Within optB88-vdW//r²SCAN+rVV10, the reaction Si2Cl6 → Si2Cl5* + Cl* at a full inhibitor layer of butanethiol (bound by BuSH → C4H9* + S* + ½ H2; 2.7 per nm²) on pristine W(110) (slab cell with a surface area of 1.48 nm²) (remark: not checked against measurements; an unconfirmed saddle) is found to have a transition-state energy (relative to the separated reactants) of 0.02 eV, an activation barrier (from the adsorbed state) of 0.88 eV and a shift of the transition-state energy by the inhibitor (inhibited less uninhibited surface, each at its best site) of 0.53 eV.
The reaction O-H* + Hf(NEtMe)4 → O-Hf(NEtMe)3* + HNEtMe (Hf(NEtMe)4 = tetrakis(ethylmethylamido)hafnium) at a full inhibitor layer of aniline (bound by aniline + OH* → C6H6N* + H2O; 4.2 per nm²) on amorphous HfO$_{2}$ surface bearing 6.7 OH groups per nm² (slab cell with a surface area of 1.19 nm²) was studied in ωB97M-V//r²SCAN+rVV10 (remark: not checked against measurements; a surface atom is drawn up, over an unknown barrier; an unconfirmed saddle; one patch of a glass that a learned potential made), where its transition-state energy (relative to the separated reactants) equals 1.17 eV and its shift of the transition-state energy by the inhibitor (inhibited less uninhibited surface, each at its best site) equals 3.42 eV.
Within optB88-vdW//r²SCAN+rVV10, the reaction O-H* + MoO2Cl2 → O-MoO2Cl* + HCl at a full inhibitor layer of (dimethylamino)trimethylsilane (bound by SiMe3(NMe2) + H* → SiC3H9* + C2H7N; 3.4 per nm²), less one molecule per cell, on amorphous TiO2 with 4.1 OH per nm² (1.46 nm² cell) (remark: not checked against measurements; one patch of a glass that a learned potential made) is found to have a transition-state energy (relative to the separated reactants) of -0.18 eV, an activation barrier (from the adsorbed state) of 0.66 eV, a shift of the transition-state energy by the inhibitor (inhibited less uninhibited surface, each at its best site) of 0.60 eV, a reaction energy (from the separated reactants to the adsorbed products) of -0.59 eV and a reaction energy (from the separated reactants to the separated products) of -0.34 eV.
Within optB88-vdW//r²SCAN+rVV10, the reaction [C4H9S]* + Ru(C6H6)(chd) → [C4H9S]Ru(C6H6)* + chd (Ru(C6H6)(chd) = (benzene)(1,3-cyclohexadiene)ruthenium) at a full inhibitor layer of butanethiol (bound by BuSH → C4H9S* + ½ H2; 5.6 per nm²) on bare TiN(100) (1.78 nm² cell) (remark: not checked against measurements; from a constrained structure, not a true saddle; its electronic state is in doubt; the reference layer relaxed to a lower form) is found to have a transition-state energy (relative to the separated reactants) of 5.10 eV and an activation barrier (from the adsorbed state) of 5.71 eV.